Computed values

Q: What does r2SCAN+rVV10//rev-vdW-DF2 give for the reaction Mo(CH2CHCH2)Cp(CO)2* + O* → Mo(cyclo[CCHCHCHCH])(CH2CHCH2)(CO)2* + OH* on Mo(110) (remark: the same calculation in rev-vdW-DF2 missed its lab check)?
A: The activation barrier from reactants adsorbed at infinite separation is 1.75 eV.

Q: What does scalar-relativistic Hartree-Fock give for an isolated pair of neutral Cu and Cd atoms (lowest electronic state found, head-on collision, by centre-of-mass energy) (remark: not checked against measurements)?
A: The internuclear separation at closest approach for E = 1000 eV is 0.618 Å and the internuclear separation at closest approach for E = 3000 eV is 0.447 Å.